At the r²SCAN level, FrNaLiP (francium sodium lithium phosphide) (Pmn21) (remark: doubtful) shows a reciprocal of the direction-averaged inverse hole effective mass of 1.035 m₀.

At the HSE level, Pb2HgS3 (lead mercury sulfide) (C2/m) (remark: doubtful) shows a reciprocal of the direction-averaged inverse hole effective mass of 0.402 m₀.

At the r2SCAN+D3(BJ) level, HfZrTi2Sn2S12 (P1) shows a reciprocal of the direction-averaged inverse hole effective mass of 0.900 m₀ and a ΔE_mix vs. Cm HfTiSnS6 and Cm ZrTiSnS6 of 0.138 meV atom⁻¹.

At the WC level, Cu4Zn2TiGeS8 (Pm) (remark: doubtful) shows a reciprocal of the direction-averaged inverse hole effective mass of 0.976 m₀.